Compound	Space group	Method	Remark	Result
rhombohedral ordered Rb0.8Li0.2H	No. 166	DFT-PBEsol	doubtful: the cell is unstable against strain in DFT	elastic constant C11 9.66 GPa; elastic constant C12 22.53 GPa; elastic constant C13 8.01 GPa; elastic constant C33 29.03 GPa; elastic constant C44 12.19 GPa
hexagonal Ti2NbCu3	No. 187	DFT-PBEsol	doubtful: the cell is unstable against strain in DFT	elastic constant C11 128.8 GPa; elastic constant C12 183.7 GPa; elastic constant C13 89.91 GPa; elastic constant C33 265.2 GPa; elastic constant C44 48.32 GPa
Ti6WO12	R-3	PET-OMat-S (machine-learned potential)	-	elastic constant C11 237.0 GPa; elastic constant C12 173.8 GPa; elastic constant C13 125.1 GPa; elastic constant C33 246.8 GPa; elastic constant C44 52.16 GPa
tetragonal BiScO2S	No. 99	BEEF-vdW	-	elastic constant C11 160.3 GPa; elastic constant C12 69.79 GPa; elastic constant C13 61.99 GPa; elastic constant C33 113.3 GPa; elastic constant C44 -16.80 GPa
tetragonal Fr2GeCl4	No. 139	PET-MAD-S 1.6 (machine-learned potential)	-	elastic constant C11 43.53 GPa; elastic constant C12 10.31 GPa; elastic constant C13 12.31 GPa; elastic constant C33 43.96 GPa; elastic constant C44 -4.43 GPa
rhombohedral NaRhSe2	No. 160	DFT-PBEsol	doubtful: the cell is unstable against strain in DFT	elastic constant C11 106.4 GPa; elastic constant C12 39.60 GPa; elastic constant C13 34.31 GPa; elastic constant C33 93.03 GPa; elastic constant C44 -12.78 GPa
tetragonal SrNb2Au2	No. 139	DFT-PBEsol	doubtful: the cell is unstable against strain in DFT	elastic constant C11 93.11 GPa; elastic constant C12 126.0 GPa; elastic constant C13 85.29 GPa; elastic constant C33 163.8 GPa; elastic constant C44 44.57 GPa
tetragonal Nb2Ag	No. 139	DFT-PBEsol	doubtful: the cell is unstable against strain in DFT	elastic constant C11 282.6 GPa; elastic constant C12 92.61 GPa; elastic constant C13 122.6 GPa; elastic constant C33 251.5 GPa; elastic constant C44 65.82 GPa
rhombohedral Na2HfWO6	No. 148	DFT-PBEsol	-	elastic constant C11 240.9 GPa; elastic constant C12 76.38 GPa; elastic constant C13 84.09 GPa; elastic constant C33 227.1 GPa; elastic constant C44 -0.32 GPa
ZrPtIn	P-62m	SevenNet-0 (machine-learned potential)	-	elastic constant C11 144.9 GPa; elastic constant C12 167.1 GPa; elastic constant C13 121.0 GPa; elastic constant C33 132.8 GPa; elastic constant C44 19.03 GPa
hexagonal WFe5	No. 189	EAM (force field)	-	elastic constant C11 58.29 GPa; elastic constant C12 303.9 GPa; elastic constant C13 55.21 GPa; elastic constant C33 227.5 GPa; elastic constant C44 13.95 GPa
cubic SrThF6	No. 225	PET-MAD-S 1.6 (machine-learned potential)	-	elastic constant C11 136.4 GPa; elastic constant C12 11.24 GPa; elastic constant C44 -0.29 GPa